{"compound": "wurtzite BP", "space_group": "P63mc", "system": "Fe substituting for B, 1 in 18", "method": "DFT-PBE", "lattice constant a [Å]": 3.213, "lattice constant c [Å]": 5.362, "mean distance from the doped site to its 4 nearest neighbours [Å]": 2.120, "change in volume per atom [%]": 2.021}
{"compound": "IrMn3", "space_group": "P6_3/mmc", "system": "(0001) surface, d_slab = 4.0 Å", "method": "DFT (LDA)", "remark": "doubtful", "work function [eV]": 5.07}